Simulation summary

Ni2CuIn (space group P4/mmm) | r2SCAN | resistivity times mean free path, ρλ (along c) 10.51 10⁻¹⁶ Ω m² | energy relative to the I4/mmm structure 11.11 meV/atom
RbVI6 (space group C2/m) | PET-OMat-S (machine-learned potential) | formation energy -0.69 eV/atom
In2Al5As4Bi3 (space group R3m) | revPBE0+SOC | volume 28.5 Å³/atom
NiSnSb (space group R-3m) | PET-OMat-S (machine-learned potential) | formation energy -0.11 eV/atom